[GLLB-SC] beryllium fluoride (space group P6222) (remark: doubtful): hole effective mass mh* harmonically averaged over directions = 7.330 m_0
[DFT (PBE)] Ba3Ti2SnO9 (space group Cmm2), N substituting for O (next to 2 Sn), 5.56% N: total spin moment per cell = 1 μB, maximum spin magnetic moment on a single atom = 0.625 μB
[PBE+D3] CN7Si6 (space group Pm), far configuration: total spin moment per cell = 2 μB, maximum spin magnetic moment on a single atom = 0.848 μB
[DFT (PBE)] wurtzite zinc oxide (space group P63mc), (10-10) facet, 8.4 Å thick film (remark: doubtful: it includes the strain energy of another functional's geometry): E_surf = 0.89 J m⁻²